DFT results

According to r²SCAN+rVV10, SnPtS₄ in P3̄m1 (remark: doubtful: it includes the strain energy of another functional's geometry) has an enthalpy of formation of -0.53 eV atom⁻¹. According to PBEsol, Sc3InGa2N6 in P3m1 (remark: doubtful: two programs disagree under PBEsol) has a double refraction (n_e − n_o) of -0.050. At the PET-OMat-S (machine-learned potential) level, Fe₂PtPd in Pmm2 (remark: without LO-TO splitting) shows a highest-frequency Γ mode without LO–TO splitting of 239 cm^-1. At the PBEsol level, CsNaF2 in R-3m shows a theoretical band gap of 5.63 eV. At the PBEsol level, ZrTi₂N₃ in Immm shows a N(E) within ~0.2 eV of E_F of 0.410 states/eV per atom. According to PBEsol, Be2C in Fm-3m (+2.4% biaxial strain in the (110) plane) (remark: without LO-TO splitting) has a highest-frequency Γ mode without LO–TO splitting of 696 cm^-1. According to PBE, Ba₂AgSb in Fm3̄m (+2.25% shear strain between [110] and [001]) has a lowest q = 0 optical phonon frequency ν_opt (minus sign if imaginary) of 52.06 cm^-1. At the PBEsol level, CdHgPBr in Pmm2 shows a mean atomic volume of 29.2 Å^3/atom.